Y2Pt (space group Pnma) by r²SCAN => modulus of rigidity (G) 25 GPa, Young's modulus of elasticity 66 GPa
monoclinic palladium aluminum fluoride (PdAl4F15) (space group C2, #5) by r²SCAN => modulus of rigidity (G) 54 GPa, Young's modulus of elasticity 119 GPa
cubic Hf4C3O (space group Pm-3m, #221) by r²SCAN => modulus of rigidity (G) 192 GPa, Young's modulus of elasticity 459 GPa
ScTi9N9 (space group P-1) by r²SCAN => modulus of rigidity (G) 171 GPa, Young's modulus of elasticity 420 GPa